Simulation summary

Q: What does r2SCAN-D4//ωB97X-D3(BJ) give for the splitting of a free InFI molecule into neutral InI and F fragments (remark: not checked against measurements)?
A: The BDE at 0 K is 3.07 eV.

Q: What does B2GP-PLYP-D3(BJ)//ωB97X-D3(BJ) give for the gas-phase fragmentation of Ag(PH₃) into atomic silver and PH₃ (remark: not checked against measurements)?
A: The BDE at 0 K is 0.22 eV.